Simulation summary

With r2SCAN+rVV10, we obtain for Sr2Mg12Mn4Rh9Pd8 (P-3m1) (orbitals: Mg Mn Pd Rh Sr) a proportion of rhodium d states in the Fermi-level density of states of the isolated monolayer of 35 %, a Sr s fraction of N(E<sub>F</sub>) for the isolated layer of 4 % and a proportion of strontium d states in the Fermi-level density of states of the isolated monolayer of 8 %.